CdLaPd [P31m, No. 157], lithium replacing palladium (LiPd) (next to 3 Cd and 6 La), site fraction 1/9
functional: HSEsol
mean density of states in a window of roughly ±0.4 eV centred on E_F: 0.610 states/eV per atom

CoGe2La(001) surface [Cmcm, No. 63], d_slab = 10.5 Å
functional: DFT (r2SCAN)
vacuum work function: 3.81 eV

Pd2InF8 [C2/m], neutral H interstitial, 33-atom cell, from the pure elements
functional: PET-MAD-S 1.6 (machine-learned potential)
energy of formation: -0.52 eV

Ga5P2Sb3(100) surface [Imm2, No. 44], d_slab = 6.2 Å
functional: DFT (r2SCAN)
surface energy γ: 0.66 J m-2

AuMgPtSc [F-43m, No. 216], silver replacing gold (AgAu), site fraction 1/16
functional: hybrid DFT (HSE06)
ΔE_sub: 0.79 eV

S6Y5 [C2/m, No. 12]
functional: r2SCAN+SOC
remark: doubtful: it includes the strain energy of another functional's geometry
ΔE_f: -2.41 eV per atom

Hf3La4O12 [R-3, No. 148]
functional: MACE-MPA-0 (machine-learned potential)
single-crystal elastic constant C44: 74.59 GPa
highest zone-center phonon frequency of the computed cell: 717.7 cm⁻¹
Poisson's ratio (Hill): 0.287
polycrystalline longitudinal elastic wave velocity v_l: 5.466 km s⁻¹
polycrystalline shear wave velocity: 2.987 km s⁻¹
θ_D from elastic constants: 413.7 K

Hf6In2Pd [P-62m, No. 189], neutral indium-site vacancy (VIn), cell size N_atoms = 27
functional: HSE12s
mean density of states in a window of roughly ±0.4 eV centred on E_F: 0.697 states/eV per atom

ZrO2 [C2/m], (010) surface, 7.4 Å film
functional: DFT (r2SCAN)
surface energy γ: 1.51 J m-2
measured: ZrO2 (monoclinic, P21/c): mean surface energy 3.4 J/m² (surface enthalpy, anhydrous surface, averaged over facets, calorimetry on nanoparticles)

AlI4In [P21/m, No. 11], neutral indium self-interstitial (In_i), cell size N_atoms = 24
functional: hybrid DFT (HSE06)
theoretical maximum bandgap in the neighbourhood of the Fermi energy: 2.403 eV
theoretical highest occupied to lowest unoccupied eigenvalue gap: 0.000 eV

AgCl6CsSn [P312, No. 149]
functional: DFT (LDA)
remark: doubtful
harmonic average of the effective mass of holes over crystal directions: 4.777 m₀

GaIn2Mg5 [I4/mmm, No. 139]
functional: DFT (PBEsol)
incompressibility: 44 GPa

MnSiGe [Fmm2]
functional: DFT (r2SCAN)
mean atomic volume: 12.6 Å³/atom

BaGe3 [I4/mmm]
functional: MS-PBEl
mean density of states in a window of roughly ±0.4 eV centred on E_F: 0.428 states/eV per atom

AgBaS2ScSe [Cmcm, No. 63], magnesium replacing silver (MgAg), site fraction 1/6
functional: r2SCAN+rVV10
remark: doubtful
ΔE_sub: -1.41 eV

Hg3Zn4Te7 [Cm]
functional: SevenNet-l3i5 (machine-learned potential)
ΔE_f: -0.34 eV per atom

gamma-N3Nb4 [I4/mmm, No. 139], lead replacing niobium (PbNb) (5-fold site), site fraction 1/20
functional: PET-MAD-S 1.6 (machine-learned potential)
ΔE_sub: 4.96 eV

HfPtSe6Zr [P3m1, No. 156], phosphorus replacing selenium (PSe) (site 6 of 6), site fraction 1/24
functional: DFT (LDA)
theoretical highest occupied to lowest unoccupied eigenvalue gap: 0.000 eV

Ca2Mn2O2SSe [P1], Al substituting for Mn (9-fold site), 1 in 8
functional: BEEF-vdW
theoretical maximum bandgap in the neighbourhood of the Fermi energy: 0.878 eV
theoretical highest occupied to lowest unoccupied eigenvalue gap: 0.545 eV

BiMgRb(100) surface [P4/nmm, No. 129], d_slab = 9.9 Å
functional: WC
remark: doubtful: it includes the strain energy of another functional's geometry
surface energy γ: 0.39 J m-2

Bi2Br3ILa2O4 [I4mm, No. 107]
functional: GW (G0W0@r2SCAN)
median of the energy distribution of optical transitions: 7.838 eV

PbSSeSn(010) surface [Cm, No. 8], d_slab = 12.6 Å
functional: DFT (PBEsol)
ionization potential: 4.67 eV

AsNi2PRh2 [P4mm, No. 99]
functional: PET-OMat-S (machine-learned potential)
single-crystal elastic constant C44: 70.78 GPa
Poisson's ratio (Hill): 0.341
polycrystalline longitudinal elastic wave velocity v_l: 5.729 km s⁻¹
polycrystalline shear wave velocity: 2.815 km s⁻¹
θ_D from elastic constants: 403.0 K

Hg3STe2(100) surface [I-4m2, No. 119], d_slab = 6.7 Å
functional: DFT (PBEsol)
surface energy γ: 0.20 J m-2